DFT results

PbTlIrH6 (P3m1, no. 156) by r²SCAN => principal EFG component Vzz at the Pb site 9.02 ×10²¹ V/m², Pb quadrupolar asymmetry parameter ηQ 0.00